amorphous InGaZnO4, Ga atom (neighbours O at 1.82, 1.84, 1.88, 2.01 and 2.28 Å; nearest metal Zn at 2.87 Å), defect-free, quenched sample 2 by r2SCAN ΔSCF (remark: not checked against measurements; a learned potential made the glass) -> ΔBE(Ga 2p) relative to the Ga mean in the defect-free film 0.09 eV